First-principles data

DFT (LDA) gives Co substituting for Fe in LaFeSn3 in I4mm (1 in 5) (remark: doubtful: it includes the strain energy of another functional's geometry) an energy of substitution of -0.44 eV.